{"formula": "CuPt12Ti3", "sg": "P4/mmm, no. 123", "xc": "r2SCAN", "B_0 [GPa]": 252}
{"formula": "Sc2Ru4GaIn", "sg": "P4/mmm", "xc": "PET-MAD-S 1.6 (machine-learned potential)", "heat of formation [eV/atom]": -0.43}